Simulation summary

Task: estimate the GGA-PBEsol result for polar orthorhombic (Pca21) ZrO₂ with Sc on 6.25% of the cation sites and compensating vacancies on 1.56% of the O sites ((001) thin film, in-plane biaxial strain -1%, one Zr₃₀Sc₂O₆₃ quasirandom supercell, homogeneous ferroelectric switching along the Pbcm path in which O²⁻ penetrates the cation planes) (remark: the same calculation in r2SCAN+rVV10 missed its lab check; real films switch at far lower fields).
Answer: intrinsic coercive field from the path's steepest slope (forward) 15.6 MV/cm and intrinsic coercive field from the path's steepest slope (backward) 16.3 MV/cm